DFT results

## intermetallic Y4MnZn (P-1)
r2SCAN meta-GGA results
modulus of the zinc nuclear quadrupole coupling e²Qq/h: 6.88 MHz
frequency of the uppermost Zn NQR line: 2.05 MHz

## bismuth scandium oxide BiSc6O12 (R-3)
r2SCAN meta-GGA results
modulus of the scandium nuclear quadrupole coupling e²Qq/h: 18.0 MHz
frequency of the uppermost Sc NQR line: 3.54 MHz

## hafnium zirconium nitride Hf2ZrN4 (Cmcm)
r2SCAN meta-GGA results
modulus of the zirconium nuclear quadrupole coupling e²Qq/h: 66.9 MHz
frequency of the uppermost Zr NQR line: 18.4 MHz

## francium lithium manganese hydride Fr2LiMnH6 (P-3m1)
r2SCAN meta-GGA results
modulus of the hydrogen nuclear quadrupole coupling e²Qq/h: 0.051 MHz
frequency of the uppermost H NQR line: 0.039 MHz

## (HPOCl3)(AsF6) (Pnma)
r2SCAN+rVV10 results
modulus of the oxygen nuclear quadrupole coupling e²Qq/h: 7.68 MHz
frequency of the uppermost O NQR line: 2.16 MHz

## intermetallic LaCoAl (Pnma)
r2SCAN meta-GGA results
modulus of the cobalt nuclear quadrupole coupling e²Qq/h: 35.1 MHz
frequency of the uppermost Co NQR line: 7.50 MHz
V_zz(Al): -1.09 ×10²¹ V/m²
aluminum electric field gradient (EFG) asymmetry parameter: 0.17
modulus of the aluminum nuclear quadrupole coupling e²Qq/h: 3.86 MHz
frequency of the uppermost Al NQR line: 1.15 MHz

## calcium manganese neptunium oxide Ca2MnNpO6 (R-3)
r2SCAN+U results
modulus of the manganese nuclear quadrupole coupling e²Qq/h: 1.65 MHz
frequency of the uppermost Mn NQR line: 0.494 MHz
V_zz(O): 3.08 ×10²¹ V/m²
oxygen electric field gradient (EFG) asymmetry parameter: 0.50
modulus of the oxygen nuclear quadrupole coupling e²Qq/h: 1.91 MHz
frequency of the uppermost O NQR line: 0.547 MHz

## intermetallic Pt2Ga2Al (P-3m1)
r2SCAN meta-GGA results
modulus of the aluminum nuclear quadrupole coupling e²Qq/h: 16.3 MHz
frequency of the uppermost Al NQR line: 4.88 MHz

## intermetallic Ca2La3Bi3 (P6_3/mcm)
r2SCAN+rVV10 results
modulus of the lanthanum nuclear quadrupole coupling e²Qq/h: 27.6 MHz
frequency of the uppermost La NQR line: 5.80 MHz
V_zz(Bi): -21.0 ×10²¹ V/m²
bismuth electric field gradient (EFG) asymmetry parameter: 0.79
modulus of the bismuth nuclear quadrupole coupling e²Qq/h: 214 MHz
frequency of the uppermost Bi NQR line: 33.8 MHz

## potassium zinc plutonium oxide K4ZnPu3O12 (Im-3m)
r2SCAN+U results
modulus of the zinc nuclear quadrupole coupling e²Qq/h: 4.26 MHz
frequency of the uppermost Zn NQR line: 1.28 MHz

## bismuth platinum scandium oxide BiPtScO6 (P4_2nm)
r2SCAN meta-GGA results
modulus of the scandium nuclear quadrupole coupling e²Qq/h: 12.8 MHz
frequency of the uppermost Sc NQR line: 2.55 MHz

## Sc4ON (Imma)
r2SCAN meta-GGA results
modulus of the nitrogen nuclear quadrupole coupling e²Qq/h: 0.181 MHz
frequency of the uppermost N NQR line: 0.141 MHz

## BaSc2As2 (I4/mmm)
r2SCAN+rVV10 results
modulus of the scandium nuclear quadrupole coupling e²Qq/h: 10.0 MHz
frequency of the uppermost Sc NQR line: 2.15 MHz
V_zz(As): 3.11 ×10²¹ V/m²
arsenic electric field gradient (EFG) asymmetry parameter: 0.00
modulus of the arsenic nuclear quadrupole coupling e²Qq/h: 23.4 MHz
frequency of the uppermost As NQR line: 11.7 MHz

## perovskite NaCoF3
r2SCAN+U results
modulus of the cobalt nuclear quadrupole coupling e²Qq/h: 96.9 MHz
frequency of the uppermost Co NQR line: 20.5 MHz

## intermetallic Sr2CaZn (P4/mmm)
r2SCAN meta-GGA results
modulus of the calcium nuclear quadrupole coupling e²Qq/h: 0.147 MHz
frequency of the uppermost Ca NQR line: 0.031 MHz
V_zz(Zn): 0.42 ×10²¹ V/m²
zinc electric field gradient (EFG) asymmetry parameter: 0.00
modulus of the zinc nuclear quadrupole coupling e²Qq/h: 1.24 MHz
frequency of the uppermost Zn NQR line: 0.373 MHz

## Ir3ZnGa2 (P4/mmm)
r2SCAN meta-GGA results
modulus of the gallium nuclear quadrupole coupling e²Qq/h: 0.940 MHz
frequency of the uppermost Ga NQR line: 0.470 MHz